## *Mo(NH2)Br4 + *H → *Mo(NH2)Br3 + *HBr over Mo/N-terminated β-phase Mo2N(001)
rev-vdW-DF2 results
remark: this method puts whole depositions too far uphill
reaction energy for separately adsorbed reactants and products: 1.30 eV

## Si(001)/SiO2/Hf0.5Zr0.5O2 stack, Si atom (bonded to 1 H at 1.45 Å and 3 O at 1.59 to 1.69 Å; bonded to the added H; 2.3 Å into the amorphous SiO2 from the SiO2/Hf0.5Zr0.5O2 interface nearest the channel's lower face) at interstitial H (charge -1; 2.5 Å into the amorphous SiO2 from the SiO2/Hf0.5Zr0.5O2 interface nearest the channel's lower face) in a stack
PBEsol ΔSCF on HSE06 geometries results
remark: atoms' shifts narrowly missed their lab check; one small model of the interface; atoms move off their sites; the frozen core made Si's shifts 12% too large in test molecules; includes this model's interface dipole
Si 2p XPS chemical shift from the mean binding energy inside the defect-free silicon: 3.15 eV
Si 2p ΔBE (initial-state part, ref. mean BE inside the Si without the defect): 1.22 eV
ΔBE(Si 2p), final-state term, w.r.t. mean line inside defect-free Si: 1.93 eV

## RuCp2 adsorbed on bare monoclinic ZrO2(001), 0.93 intact molecules per nm²
r²SCAN+rVV10 results
remark: the surface is metastable, as it has a lower form; a bond of the surface opens
shortest C_ads–Zr_surf bond distance: 2.74 angstrom
largest Δr(Ru–C) upon adsorption: 0.020 angstrom
largest Δr(C–C) upon adsorption: 0.015 angstrom
largest Δr(C–H) upon adsorption: 0.012 angstrom

## hydroxylated wz-ZnO(0001) (5.6 μ-OH nm⁻²), surface Zn atom (bonded to 4 O; 1.3 Å below the adsorbate-free surface's top heavy atom; one of 4 alike) beside reacted GaEt3 (split into C4H10Ga (on O) and C2H5 (on Zn)), surface coverage 0.92 nm⁻²
r²SCAN on r²SCAN+rVV10 geometries results
remark: the slab has an unscreened polarization field; other products may be lower
ground-state partial charge on Zn from Bader analysis: 1.29 e
final-state partial charge on Zn from Bader analysis, including the charge of the core hole: 1.86 e
max–min spread in initial-state Zn 2p3/2 chemical shifts among like atoms: 0.11 eV

## one Cl atom replacing one O atom in amorphous In-Ga-Zn oxide (In:Ga:Zn atomic ratio 1:3:2), averaged over sites
DD-PBE0 results
remark: a learned potential made the glass; not checked against measurements
Fermi level, counted upwards from the conduction band minimum, at which the ion takes two electrons and parts into a neutral O vacancy and a distant ion (charge +1): -0.44 eV

## fluorinated bixbyite Y2O3(111), with 3.1 bridging F per nm², surface Y atom (bonded to 5 O, and to F of the adsorbate; 1.5 Å below the adsorbate-free surface's top heavy atom) beside reacted hexafluoroacetylacetone (enol) (split into C5HF6O2 (on Y) and H (on O)), coverage 0.52 per nm²
r²SCAN ΔSCF on r²SCAN+rVV10 geometries results
remark: its lab check passed, but had no case like this; other products may be lower; less sure for a transition metal in a compound
Y 3d5/2 binding energy shift relative to the substrate peak: 0.43 eV
initial-state term of ΔE_B(Y 3d5/2) relative to the substrate line: 0.42 eV
Y 3d5/2 final-state shift vs. the substrate line: 0.01 eV

## SiCl4* → SiCl3* + Cl* over Ni-terminated δ-Ni2Si(100) (axes b < a < c) in the presence of 13.4 Si per nm², lateral cell area: 1.05 nm²
optB88-vdW//rev-vdW-DF2 results
remark: the same calculation in rev-vdW-DF2 missed its lab check on clean surfaces' barriers; the surface itself rearranges; the saddle is mainly another motion than the bond's breaking
reverse barrier referenced to the products adsorbed separately: 2.00 eV

## normal Ge–Ge bond in the vicinity of the Ge(001)-GeO2 interface (model no. 2), 0.0 Å into the Ge from interface 1, total charge 0, reaction: Ge-Ge + HF → Ge-F + H-Ge
HISS results
remark: one path at one site in one model; may include a change elsewhere in the stack; not checked against measurements
activation barrier in the forward direction: 2.09 eV

## cassiterite (tin(IV) oxide), silver incorporated on the tin sublattice (Ag_Sn), total spin moment of 0 μB in the +1 charge state and 1 μB in the 0 charge state
HISS results
remark: a lower electronic state was found; from an extrapolated curve; such barriers missed their lab check, and real ones can be far lower
classical barrier for electron capture at charge state +1 (configuration-coordinate diagram): 1.10 eV

## silanol-terminated SiO2(101) in the α-cristobalite structure, α_OH = 4.9 OH/nm² (single silanols only), reaction O-Cu(hfac)* + H2 → O-CuH* + Hhfac (co-reactant's ligand exchange; following O-H* + Cu(hfac)2 → O-Cu(hfac)* + Hhfac; the grafted Cu is bonded to one O of the surface), lateral cell area of 1.63 nm²
transition-state theory on ωB97M-V//r²SCAN+rVV10 results
remark: r2SCAN+rVV10 missed its lab check on barriers; the products lie above the transition state
log10 of the surface reaction rate constant in s⁻¹, starting from the adsorbed state, at 300 °C: -0.1
log10 of the surface reaction rate constant in s⁻¹, starting from the adsorbed state, at 400 °C: 1.5

## the reaction HI* → H* + I* on Si-terminated tetragonal WSi2(112) precovered with 6.4 I per nm², 1.24 nm² cell
optB88-vdW//rev-vdW-DF2 results
remark: not checked against measurements; the surface itself rearranges
reaction energy for separately adsorbed reactants and products: -0.89 eV

## SiH2(NEt2)2 adsorbed on bare TiN(111), ending in Ti, 0.68 intact molecules per nm²
rev-vdW-DF2 results
remark: the same calculation in r2SCAN+rVV10 missed its lab check; at best metastable, as a reacted form is lower in r2SCAN+rVV10
E_slab+ads − E_slab − E_ads,free: -3.32 eV

## amorphous In-Ga-Zn oxide (In:Ga:Zn = 2:3:1), O atom (bonded to 2 In and 1 Ga; 2.82 Å from the defect) at an O vacancy (charge +2; the missing O was bonded to 1 In and 2 Ga; nearest metals Ga at 2.2 Å, In at 2.2 Å, Ga at 2.8 Å, Zn at 3.0 Å and In at 3.1 Å)
HSE06 on r²SCAN geometries results
remark: such values missed their lab check; a learned potential made the glass
NQCC C_Q for ¹⁷O: 6.01 MHz

## interstitial O near the interface of Al2O3 on 4H-SiC(0001), 5.0 Å into the 4H-SiC from interface 2, the C face, (000-1), of 4H-SiC against Al2O3, bonded to 1 C + 2 Si at charge +2, bonded to 3 Si at charge -2
HSE06 results
remark: one site in one model; one charge is only metastable; this method missed its lab check
ε_vert(+2 → +1) − E_VBM of 4H-SiC: 0.32 eV
reorganisation energy released in charge state +1 after vertical charge transition from +2: 0.53 eV
mass-weighted distortion ΔQ (+2/+1): 1.0 amu^½ Å

## wurtzite aluminium nitride, defect pair of germanium incorporated on the aluminum sublattice and an aluminum vacancy (Ge_Al–V_Al), charge +1, spin 3/2, about Cs symmetry, nucleus: Al with 4 N at 1.87 to 1.90 Å, 4.61 Å from the atom with the most spin
PBEsol on HSE06 geometries results
quadrupole coupling constant C_Q(²⁷Al): 4.29 MHz
∫(ρ↑ − ρ↓) dV over the atom's Voronoi cell: 0.001 electrons

## second transition state for Al–N bond cleavage in Al(OH)2(H2O)-NH2 (AlN cluster model) by HCl in aqueous solution, 3 further explicit waters, etchant at 1 mol/L, its parts already together, a path on which the metal first binds the new group; at this point: Al-N breaks
ωB97M-V/SMD//B3LYP-D4 results
Al-N Wiberg bond order (bond to the leaving group): 0.10
q_IAO(central Al): 1.38 e
leaving N atom charge (IAO): -0.84 e

## disilicon dinitride oxide (space group Cmc21), defect pair of carbon incorporated on the nitrogen sublattice and phosphorus incorporated on the silicon sublattice (C_N–P_Si), charge +1, spin 1/2, about C1 symmetry, nucleus: Si with 1 O at 1.62 Å, 2 N at 1.71 to 1.72 Å and 1 C at 1.83 Å, 1.83 Å from the atom with the most spin, mean of 2 alike
DD-PBE0 on HSE06 geometries results
∫(ρ↑ − ρ↓) dV over the atom's Voronoi cell: 0.007 electrons

## interstitial oxygen in amorphous indium gallium zinc oxide (In:Ga:Zn = 2:1:3)
DD-PBE0 results
remark: a learned potential made the glass; not checked against measurements; it may sooner change its charge at most sites; a lower hop is often missed
standard deviation over sites of the lowest single-hop barrier (charge 0, the O-O bond passes to another pair of O): 0.18 eV

## a shorted capacitor of tetragonal (P4mm) PbTiO3 (001) on SrO-ended SrRuO3(001) and under Pd(001), 17 cation planes thick, ending in TiO2, cubic perovskite SrRuO3 and fcc Pd strained to fit the film, abrupt single-domain model, polarized away from the top interface
r²SCAN+rVV10 results
remark: not checked against measurements; carriers spilled into the film in r2SCAN+rVV10, so barriers and fields reflect a pinned band edge, not the interface
polarisation along the film normal at mid-thickness as a proportion of its bulk value: 75 %

## O-site C with added H close to the a-Al2O3/a-In3GaZn2O8 interface, 0.3 Å into the a-Al2O3 from interface 1
r²SCAN results
remark: one site in one model; a metastable level in HSE06; the glass itself may hold the carrier; the same calculation in HSE06 missed its lab check
E_t − E_v (0/-1), a-In3GaZn2O8: 0.96 eV

## diamond cubic elemental silicon, defect pair of a platinum substitutional and a zinc substitutional (Pt_Si–Zn_Si), charge -1, spin 1/2, about Cs symmetry, nucleus: Si with 1 Pt at 2.32 Å and 3 Si at 2.35 to 2.39 Å, 2.32 Å from the atom with the most spin, mean of 2 alike
HSE06 results
remark: sensitive to the k-mesh
∫(ρ↑ − ρ↓) dV over the atom's Voronoi cell: 0.060 electrons
atomic s spin population ρ_s (PAW sphere): 0.003 electrons
integrated p spin density inside the atomic PAW sphere: 0.014 electrons
atomic d spin population ρ_d (PAW sphere): 0.004 electrons

## Ru(0001)-p(2×2)-O (θ = 1/4, hcp sites), O atom (in C12H9Co2O6; bonded to C; O-C 1.14 Å; one of 2 alike) of reacted dicobalt hexacarbonyl tert-butylacetylene (split into C12H9Co2O6 (on O and Ru) and H (on Ru)), surface coverage 0.57 nm⁻²
r²SCAN ΔSCF on r²SCAN+rVV10 geometries results
remark: its lab check passed, but had no case like this; other products may be lower
O 1s core-level binding energy (CLBE, Fermi-level reference, aligned to one measured peak): 532.54 eV

## columbium carbide (space group Fm-3m), vacancy-mediated migration of iridium, substituting for C, as a complex with a vacant C site
RPBE on r²SCAN geometries results
remark: the same calculation in r2SCAN missed its lab check; the ideal crystal is unstable in this method
diffusion activation energy at constant vacancy concentration: 2.44 eV

## single interstitial La atom in a-Y2Si2O7, in charge state +3, mean value across supercells
r²SCAN results
remark: not checked against measurements; a learned potential made the glass; a lower path may be missing
migration energy barrier to a distance of 10 Å, referenced to the lowest site: 4.10 eV